First-principles data

Q: What does r²SCAN give for K2Zr2Sn2O7 [P-3]?
A: The calculated band gap is 2.72 eV.

Q: What does derived from perturbation theory for the dielectric response (r²SCAN) give for Sr(ClO2)2 [C2/m]?
A: The birefringence within the layers is 0.228.